First-principles data

Compound; Symmetry; Case; Functional; Remark; Result; lab value
BaCu₂O₂; #141; -; HSE06, on the structure from r²SCAN+rVV10, of the electrons alone, at long wavelengths; -; "Δn (HSE06) 0.020; HSE06 refractive index 2.187"; -
chalcopyrite ZnGeP2; I-42d; -; PBEsol, with HSE06's band energies; -; "n-type weighted mobility μn(md*/m0)^(3/2) 400 cm²/(V s); c-axis electron mobility 490 cm²/(V s)"; -
Ga₂Si₂O₇; #14; -; r²SCAN+rVV10; -; calculated band gap Eg 4.62 eV; -
La₂N; #166; -; optB86b-vdW; -; V/N 25.6 Å3/atom; -
BiPd₂Te₃; #156; -; HSE06, intrinsic part, bands filled at 300 K; -; "σSH (HSE06) 281 ħ/e S/cm; unconventional spin Hall conductivity (HSE06, spin polarisation along the spin flow) 102 ħ/e S/cm"; -
praseodymium arsenate; #141; -; r²SCAN; -; maximum directional lattice thermal conductivity at 300 K from the Boltzmann transport equation with r2SCAN 14.35 W/m·K; -
Sr2ZnSbP; Cmc21; -; r²SCAN+rVV10; -; V/N 28.8 Å3/atom; -
sphalerite-type cadmium telluride; -; -; HSE; -; calculated lowest direct bandgap 1.56 eV; band gap 1.44 eV (β, 300 K)
CuTaO₃; #167; temperature: 300, mass of: Cu, mass: 7.0; Boltzmann equation in r²SCAN, with Cu's mass set to 7; -; "relative coherence contribution to the lattice thermal conductivity at 300 K (BTE, r2SCAN, one element's mass changed) 9.52 %; r2SCAN BTE 4ph share of heat-carrying phonon scattering at T = 300 K with mass substitution on one element 18.5 %; mean free path above which phonons carry half of the heat at 300 K (Boltzmann transport equation, r²SCAN, altered mass for one element) 10.9 nm; r2SCAN phonon thermal conductivity in the a direction at 300 K from Boltzmann transport theory with one element's mass artificially altered 6.04 W/m·K; κl,b (300 K, BTE, r2SCAN, mass substitution on one element) 6.04 W/m·K; lattice thermal conductivity along the c axis at 300 K (BTE, r2SCAN, one element's mass modified) 6.97 W/m·K"; -
Sc₁₂Co₅Al; #71; wavelength: 633, thickness: 10; PBEsol, from the optical spectrum; -; conduction-electron plasma energy 1.42 eV; -
Ge4Te3Se; R3m; -; HSEsol; -; V/N 25.6 Å3/atom; -
Na₄Hf₅O₁₂; #164; -; r²SCAN; -; formation energy per atom -3.17 eV atom⁻¹; -
BaCaTi₂O₆; #123; -; HSE; -; calculated band gap Eg 3.32 eV; -
Sc₂ZrN₃; #164; -; r²SCAN; -; bulk modulus K 229 GPa; -
MgV₄O₉; #85; -; r²SCAN+U; -; total magnetic moment per atom 0.00 μB per atom; -
Gd₃GaO; #62; -; r²SCAN; -; bulk modulus K 81 GPa; -
SrPb2SnTe4; R-3m; temperature: 900, bands: hse06, carriers: holes, doping: 19; perturbation theory (r²SCAN); -; electronic dielectric constant supplied to AMSET 15.4; -
CaPbTe₂; #166; -; r²SCAN; -; "D_calc 6.14 g/cm³; decomposition energy (negative if stable) 23 meV per atom; cohesive energy (E_coh) 3.55 eV atom⁻¹"; -
ferroelectric LiTaO3; R3c; -; PBE0; without LO-TO splitting; highest Γ-point phonon frequency 935 cm-1; -
MgNi₂O₃; #71; -; r²SCAN; -; bulk modulus K 199 GPa; -
TaGa; #123; -; r²SCAN; -; "net transport spin polarization along the majority-spin direction 0.00 %; lowest intraband plasma frequency over all polarization directions 6.23 eV; ħω_p (largest principal component) 6.75 eV; resistivity × mean free path (ρλ) 10.2 10⁻¹⁶ Ω m²; resistivity × electron MFP, best axis 9.2 10⁻¹⁶ Ω m²; worst-axis ρλ product 10.8 10⁻¹⁶ Ω m²"; -
Tb₃Ni₄Si₄; #71; -; r²SCAN; -; formation energy per atom -0.86 eV atom⁻¹; -
Cu₂NiSnO₄; #10; -; r²SCAN; -; bulk modulus K 148 GPa; -
cristobalite-type boron phosphate; #82; -; rev-vdW-DF2; -; "D_calc 2.79 g/cm³; decomposition energy (negative if stable) -172 meV per atom"; density 2.802 g/cm³ (high-cristobalite type, X-ray density)